* Cr₈Sr₅RbP₈ (space group P4/mmm): HSE calculated band gap 0.00 eV